First-principles data

## MoGaB$_4$ [Immm]
LDA results
remark: doubtful: it includes the strain energy of another functional's geometry
formation energy: 0.04 eV/atom

## LiO$_2$ (lithium superoxide) [P2$_1$/c]
r2SCANh results
theoretical smallest direct gap: 1.605 eV

## vacancy-ordered double perovskite cesium hexaiodotellurate(IV)
PET-MAD-S 1.6 (machine-learned potential) results
volume per atom: 46.2 Å3/atom

## SrCuSn [P63/mmc]
r²SCAN results
ρ(300 K): 32.7 μΩ-cm

## RuC$_2$ [Immm]
PBEsol+DMFT results
largest long-lived d-shell local moment in the paramagnetic state: 0.050 μB
largest equal-time local magnetic moment of any d shell: 1.419 μB
quasiparticle mass renormalisation: 1.075

## VNb$_2$Pt [P4$_2$/mmc]
r²SCAN results
mass density: 11.01 g/cm^3
mean NN distance: 2.600 angstrom
unit cell dimension a: 5.086 angstrom
lattice constant c: 5.037 angstrom
average distance from the V site to its 14 nearest neighbors: 2.946 angstrom

## rock-salt BaO [Fm-3m], at 0.5 GPa
PBEsol results
volume per atom: 20.5 Å3/atom

## spinel ZnGa2O4 [Fd-3m], +3% uniaxial strain along [110]
HSE06 results
volume per atom: 10.5 Å3/atom

## BrCl (bromine(I) chloride) [Cmcm], biaxial ε$_∥$ = -0.5%, (100) plane
HSE06+D3 results
theoretical band gap: 3.22 eV

## ordered Ba$_2$Sb$_{0.75}$As$_{0.25}$ [Amm2]
GAM results
formation energy: -0.53 eV/atom

## Li$_2$CdGeSe$_4$ [I-42m]
MGGAC results
hole conductivity effective mass (directional harmonic mean): 0.741 m_0

## LiScAlBiO$_6$ [R3]
MACE-MPA-0+D3(BJ) (machine-learned potential) results
θ$_D$ from elastic constants: 502.8 K

## ScTe (scandium monotelluride) [P6$_3$/mmc], external pressure of 1.5 GPa
PBEsol results
lowest q = 0 optical phonon frequency ν$_{opt}$ (minus sign if imaginary): 79.71 cm^-1

## Y$_4$S$_2$TeSeH$_4$ [C2/m], with the lattice vectors of La$_4$S$_2$TeSeH$_4$
PBEsol results
static dielectric constant κ: 28.4

## CsRbS2 [Imm2]
HSE06 results
formation energy: -1.01 eV/atom

## Sr3PN [Cm]
r²SCAN results
electron band mass: 0.28 m_0

## AgInS2 [C2/m]
r²SCAN results
unit cell dimension a: 6.670 angstrom
lattice constant b: 3.852 angstrom
lattice constant c: 7.808 angstrom
mass density: 4.956 g/cm^3
mean NN distance: 2.417 angstrom
mean separation ⟨d⟩ between indium and its 6 closest neighbors: 2.624 angstrom
experimental value: AgInS2 (chalcopyrite, I-42d): density = 4.97 g/cm³

## CaHgCl2 [R-3m]
LDA results
remark: doubtful: it relaxed to a cell whose proportions differ from the given one's by over 8%
formation energy: -1.85 eV/atom

## CaIrO3-type magnesium metasilicate, under +2.25% shear between [010] and [100]
rigid-ion Morse (force field) results
E(ε) − E(0): 0.486 meV/atom
τ: 0.797 GPa

## In$_2$Al$_2$NP$_3$ [P3m1]
PET-MAD-S 1.6 (machine-learned potential) results
remark: without LO-TO splitting
highest optical phonon frequency at Γ: 540 cm^-1

## V$_5$TaIr$_2$ [P-4m2]
PBEsol results
lowest q = 0 optical phonon frequency ν$_{opt}$ (minus sign if imaginary): 125.2 cm^-1
ρ$_{ab}$ (phonon-limited, 300 K): 26.86 μΩ-cm
phonon resistivity ρ$_{ph}$ parallel to c at T = 300 K: 27.76 μΩ-cm
total EPC strength λ: 0.347
mean free path of electrons at 300 K: 5.273 nm

## V4AgCuC2 [P-6m2]
WC results
electronic density of states near the Fermi level (within about 0.2 eV): 0.722 states/eV per atom

## CuAl$_3$As$_2$Se$_2$ [P-4m2]
LDA results
lowest q = 0 optical phonon frequency ν$_{opt}$ (minus sign if imaginary): 57.83 cm^-1

## COTe [R3m]
rev-vdW-DF2 results
remark: doubtful: two programs disagree under rev-vdW-DF2
volume per atom: 26.8 Å3/atom